DFT results

formula, space group, case, method, remark, result
Zn3Mg3S4Se2, "Cm, #8", -, DFT-HSE06, "doubtful: the k-mesh, or the interpolation on it, may be too coarse", theoretical widest gap near the Fermi level 3.353 eV
Ta2O5, Cmcm, "neutral Ta vacancy, 42-atom cell, O-rich", r2SCAN+D3(BJ)-ATM, -, defect formation energy 5.05 eV
Sc4GeO8, "C2/m, #12", "(1 0 0) surface plane, 10.1 Å film", vdW-DF3-opt2, -, ionization energy 8.37 eV
In4BiLa3O12, "Pm, #6", -, DFT-PBEsol, -, mean electron mass 1.17 m_e
CuPd2Fe, "P4/mmm, #123", "(1 1 0) surface plane, 3.8 Å film", DFT-r2SCAN, -, surface energy 1.77 J/m2
hexagonal LiKSO4, -, "Cl_O (2-fold site), 1 in 24", r2SCAN+rVV10, -, net spin moment of the cell 1 μB; largest spin moment on one atom 0.172 μB
Hf4S5Te3, Pm, "Se substituting for Te (site 3 of 3), 1 in 6", PET-OMat-S (machine-learned potential), doubtful: it includes the strain energy of another functional's geometry, substitution energy -0.76 eV
MoHf2Si2, "P4/mbm, #127", "(1 0 0) surface plane, 13.2 Å film", DFT-PBEsol, -, surface energy 2.75 J/m2
Sn2AgSb, "R-3m, #166", "Pb_Sn, 1 in 14", r2SCAN+SOC, doubtful: it includes the strain energy of another functional's geometry, substitution energy -0.05 eV
MoKPO5Cl, "P4/nmm, #129", "(1 0 0) surface plane, 12.9 Å film", r2SCAN+rVV10, -, electron affinity 4.67 eV
TiZrGe2O8, "Cm, #8", "Ti_Ge^{0} (5-fold site), 36-atom cell, from the pure elements", SevenNet-l3i5+D3(BJ) (machine-learned potential), -, defect formation energy -4.50 eV
AuCu3-type UPb3, Pm-3m, "Al substituting for Pb, 1 in 24", DFT (LDA), not the ground state, density of states within about 0.4 eV of the Fermi level 2.050 states/eV per atom; spin polarisation near the Fermi level 61.62 %; net spin moment of the cell 18.75 μB; largest spin moment on one atom 2.180 μB